Calculated properties

Calculations on PtCoSi (Pm, #6) with r2SCAN meta-GGA yield a magnetization M of 0.32 Bohr magnetons per atom.
With DFT (PBEsol), we obtain for Mg2GeSiN4 (P21, #4) (biaxially strained by +0.5% in the (010) plane) a cell parameter a of 5.417 Å, a b-axis lattice constant of 5.057 Å, a c-axis length of 6.583 Å, a crystal density of 3.782 g/cm³, a mean NN distance of 1.857 Å and a d_min(Si–first shell) of 1.749 Å.
With DFT-LDA, we obtain for cubic calcium titanium trioxide (remark: without LO-TO splitting) a highest optical phonon frequency at Γ of 621 cm^-1.
With DFT (PBEsol), we obtain for MnNiF4 (P4/nbm, #125) a cell parameter a of 5.091 Å, a c-axis length of 5.109 Å, a crystal density of 4.756 g/cm³ and a mean NN distance of 1.981 Å.
Calculations on TiSn3S8 (R-3m, #166) (same cell size and shape as ZrSn3S8) with PW91 yield a hole effective mass (harmonic mean over directions) of 1.097 m₀.
With r2SCAN+rVV10, we obtain for NbMoSe4 (Cm, #8) a cell parameter a of 12.89 Å, a b-axis lattice constant of 3.394 Å, a c-axis length of 5.882 Å, a crystal density of 6.591 g/cm³, a mean NN distance of 2.548 Å and a β angle of the conventional unit cell of 98.83 deg.
Calculations on SbTaP2I2 (P-6m2, #187) with PBE+D3(BJ) yield a N(E) within ~0.2 eV of E_F of 0.452 states/eV per atom.
With PW91, we obtain for Ti2Pt2SSe7 (P3m1, #156) (shear strain of +5.4% between the [1-100] and [11-20] directions) a N(E) within ~0.4 eV of E_F of 0.301 states/eV per atom.
With DFT (PBE), we obtain for ferroelectric orthorhombic hafnium(IV) oxide a crystal density of 10.21 g/cm³, a mean NN distance of 2.074 Å, a cell parameter a of 5.294 Å, a b-axis lattice constant of 5.069 Å, a c-axis length of 5.101 Å and a shortest interatomic distance involving Hf of 2.045 Å. Experiment gives HfO2 (phase not stated) a density of 10.2 g/cm³.
Calculations on Sr3HfTi2O9 (P4/mmm, #123) with DFT (PBE) yield a theoretical band gap of 1.89 eV.
With HSE06 hybrid DFT, we obtain for a two-dimensional structure of WMoS3Se (remark: doubtful) an ionisation energy of 6.25 eV.
Calculations on In4P2AsSb (C2, #5) with PET-OMat-S (machine-learned potential) yield a longitudinal acoustic velocity (polycrystalline average) of 4.016 km/s, an aggregate shear-wave velocity V_S of 2.216 km/s and a Debye temperature (elastic) of 237.7 K.